First-principles data

At the r2SCAN meta-GGA level, ScRhAuZn (F-43m) shows a formation energy of -0.66 eV per atom.
According to r2SCAN+rVV10, monoclinic H1 I2 Np1 (Cm) has a formation energy of -1.22 eV per atom.